Computed values

At the HSE06 on r2SCAN geometries level, an O atom (bonded to 3 In and 1 Zn; 2.94 Å from the defect) at an O vacancy with one H 2.6 Å away (charge -1; as H on metal; the missing O was bonded to 1 In, 1 Ga and 2 Zn; the metals nearest to the vacant site are Ga at 1.6 Å, In at 1.7 Å, Zn at 2.2 Å, Zn at 2.3 Å and Zn at 3.6 Å) in amorphous In-Ga-Zn oxide (In:Ga:Zn = 2:1:1) (remark: such values missed their lab check; a learned potential made the glass; metals trap two of the electrons, and in HSE06 such forms are almost never as stable as charge +1) shows a ¹⁷O C_Q of -2.37 MHz.
At the r2SCAN+rVV10 level, the band of the antisymmetric deformation of CH3 bonded to O (2 modes per cell) at the reacting site after the step O-H* + SiMe3(OMe) → O-SiMe2(OMe)* + CH4 on α-cristobalite SiO2(101) with a single-silanol density of 4.9 nm⁻² (in-plane cell area of 1.6 nm²) (remark: such values missed their lab check in r2SCAN+rVV10; the product may have lower forms) shows an intensity-weighted band centre (harmonic) of 1490 cm^-1 and a harmonic freq. (deuterated, H → D) of 1075 cm^-1.
At the GGA-PBEsol level, F at a vacancy of Cu near Cu on Al's site in monoclinic CuAl (space group C2/m, monoclinic) (in place of one Al atom on the 2d site, with β = 125°) (remark: not checked against measurements) shows a formation energy relative to that of off-center F on Al's site, at the 2d Al site of -0.63 eV.
At the r²SCAN level, cubic CdTe (cadmium(II) telluride) (space group F-43m, cubic) (uniaxial strain ⊥ (110), zero transverse strain) (remark: not checked against measurements; approximate; only a few wavevectors were tested) shows an ideal strength (true stress, limited by phonon instability) of 6.47 GPa and a tensile engineering strain at first instability of 16.1 %.
According to r2SCAN+rVV10, the band of the Mo-O stretch of O bonded to Mo (one mode per cell) at the reacting site after the step MoOCl4 → MoOCl3* + Cl* on clean Mo(110) surface (in-plane cell area of 1.1 nm²) (remark: the product may have lower forms) has an average length of the stretching bonds of 1.687 Å and a longitudinal Cartesian force constant between the bonded atoms of 42.7 eV/Å².
According to PBE0-D3(BJ)/SMD//B3LYP-D4, HF-mediated Zr–O bond scission in the ZrO2 model cluster Zr(OH)3-OZr(OH)3 in water (extra explicit waters: 4, etchant: 1 M, path: new group binds to the metal first) (remark: this method missed its lab check; includes the metal's uptake of water; the metal may hold too few waters; forms with a further bridge, which can be much lower, were left out) has a relative Gibbs energy of the pre-reactive complex (25 °C, separated reactants as zero) of -61.2 kJ mol⁻¹, a Gibbs free energy of the first transition state (Zr-F bond formation) relative to the separated reactants at 25 °C of -39.7 kJ mol⁻¹, a ΔG(INT1) at 25 °C relative to separated reactants (scissile bond intact, incoming non-water ligand coordinated to the metal) of -96.3 kJ mol⁻¹, a G(TS2, 2 H transfers) − G(separated reactants) at 25 °C of -72.2 kJ mol⁻¹, a G(INT2) − G(separated reactants) at 25 °C (bond intact, new non-aqua ligand on the metal) of -105.6 kJ mol⁻¹ and a G_rel of the 3rd TS (2 H transfers, T = 25 °C, separated reactants as reference) of -58.8 kJ mol⁻¹.
At the LAK on r2SCAN geometries level, ZnO (P63mc) with I on 1.39% of the O sites (5.9×10²⁰ cm⁻³) (periodic array of neutral dopants, at the undoped r2SCAN lattice, no spin-orbit coupling) (remark: the same calculation in HSE06 missed its lab check) shows an EF − EV of 2.316 eV, a doping-induced increase in optical bandgap of 0.942 eV, a m*_opt (electrons) of 0.397 m₀ and a bare plasma energy of 1.43 eV.
According to r2SCAN+rVV10 with HSE06 band edges, a Ni interstitial defect (Ni_i) in rhombohedral bismuth triselenide (space group R-3m, rhombohedral) (remark: a lower state may be missing; a charge may not be stable; this method missed its lab check on levels) has a zero-phonon energy for hole capture at a centre of charge +1 of 0.58 eV.